DFT results

At the r2SCAN level, the (111) face of tetragonal Al₆WTi [#123] shows a specific surface energy of 1.73 J/m2.

According to PBEsol, the (10-10) face of rhombohedral Zr₃O₂ [#167] has an electron work function of 3.32 eV.

At the r2SCAN level, B2 CaCd [Pm-3m] shows a mean atomic volume of 27.8 Å^3/atom.

At the r2SCAN, against HSE06's band edges level, Mn at the Al position in triclinic Al₁₇O₂₁N₃ [#1] shows a donor ionization energy ΔE_D from the conduction band edge of 3.73 eV, a defect acceptor level above the valence band edge of 3.92 eV, a deepest defect level measured from the nearest band edge of 2.14 eV, a defect emission peak energy of 2.38 eV and a classical capture barrier of 1.05 eV.